Simulation summary

monoclinic (P21/c) ZrO2 with La on 3.12% of the cation sites, Al on 3.12% of the cation sites and compensating vacancies on 1.56% of the O sites, stress-free, one quasi-random Zr30LaAlO63 cell | HSE06 | mean static permittivity (at fixed strain) 20.1 | lowest principal static permittivity (at fixed strain) 17.3 | middle principal static permittivity (at fixed strain) 21.0 | highest principal static permittivity (at fixed strain) 21.9